First-principles data

- wurtzite Zn₀.₆₇Mg₀.₃₃O(0001) capacitor with Re(0001) electrodes under short-circuit boundary conditions, 8 cation planes thick, ordered alloy with zigzag chains of the rarer cation, hcp Re strained to fit the film, single domain, at the interface that the polarization points away from: r2SCAN+rVV10 (remark: not checked against measurements; an interface reacted) N_contacts/A for Mg(film)–Re(electrode) 11.0 per nm², d_min(Mg_film–Re_electrode) 3.01 angstrom, mean interfacial bond length between film Mg and electrode Re 3.07 angstrom